## gas-phase reaction InMe2(vinyl) → InMe2 + vinyl
a collision-limit estimate on CCSD(T)//PBE0-D3(BJ) results
remark: not checked against measurements
upper bound on log10(k∞/s⁻¹) at 200 °C: -14.5
upper bound on log10(k∞/s⁻¹) at 300 °C: -8.6
upper bound on log10(k∞/s⁻¹) at 400 °C: -4.5